restructured form of amorphous SiO2 with F, one impact of a neutral 35 eV Ar atom, incident along the normal, on a line that passes 0.56 Å from F 1.4 Å below the top and 0.92 Å from Si 2.3 Å below the top, slab at 0 K; r²SCAN molecular dynamics (remark: the slab is thin for this impact; one trajectory, not a mean; a learned potential made the glass); Ar projectile depth at deepest penetration (from the topmost host atom, positive downward) 1.44 Å
clean (100) surface of TiN, one impact of a neutral 25 eV Ar atom, incident along the normal, aimed at a point 0.1 Å from the middle of the widest gap between the top atoms, on a line that passes 1.40 Å from N at the top and 1.58 Å from N at the top, slab at 0 K; PBEsol molecular dynamics (remark: not checked against measurements; one trajectory, not a mean); Ar projectile depth at deepest penetration (from the topmost host atom, positive downward) -0.36 Å; E_recoil,max (slab atoms) 4.15 eV